Formula	Symmetry	Functional	Remark	Formation energy [eV/atom]
In3PBi2	#156	DFT (LDA)	-	0.03
Y3Au2Ag	#123	PET-MAD-S 1.6 (machine-learned potential)	-	-0.73
LaY3PSbBi2	#6	DFT-PBEsol	-	-1.17
Li4SrP2	#166	SCAN+rVV10	doubtful: the cell isn't fully relaxed	-0.98
ScTiCu2	#51	DFT-HSE06	doubtful	-0.13
WRu2Ni	#123	MACE-MPA-0 (machine-learned potential)	-	-0.04
Rb2HgZnF6	Fm-3m	vdW-DF-cx	doubtful: it includes the strain energy of another functional's geometry	-2.45
Cs4PI	#166	optB86b-vdW	doubtful: it includes the strain energy of another functional's geometry	-0.77